We ran rev-vdW-DF2 on solid Cr(py)(CO)3 (molecular solid crystallizing in P21/c, primitive cell containing 4 formula units) (remark: this method missed its lab check on differences between like compounds) and found that its change in zero-point vibrational energy (ZPVE) upon sublimation is -4.7 kJ mol⁻¹.

We ran rev-vdW-DF2 on solid Zn(C8H14NO)2 (C8H14NO has SMILES CCCN=C(C)C=C(C)[O-]) (crystalline molecular solid of C2 symmetry, 2 formula units per primitive unit cell) (remark: this method missed its lab check on differences between like compounds) and found that its change in zero-point vibrational energy (ZPVE) upon sublimation is -5.1 kJ mol⁻¹.

When solid Fe(C5H4I)(C5H5) (C5H4I has SMILES Ic1cc[cH-]c1) (molecular crystal, space group Pc, 4 formula units per primitive cell) is calculated with rev-vdW-DF2 (remark: this method missed its lab check on differences between like compounds), the change in zero-point vibrational energy (ZPVE) upon sublimation is -1.8 kJ mol⁻¹.

We ran rev-vdW-DF2 on the sublimation 1/2 Al2(C4H11OSi)2(CH2SiMe3)4(s) → AlC12H33OSi3(g) (C4H11OSi has SMILES C[Si](C)(C)C[O-], CH2SiMe3 has SMILES C[Si](C)(C)[CH2-]) (hypothetical molecular crystal, P1̄, primitive cell containing 2 f.u., structure prototype: the Ga analog) (remark: this method missed its lab check on differences between like compounds) and found that its change in zero-point vibrational energy (ZPVE) upon sublimation is -7.3 kJ mol⁻¹.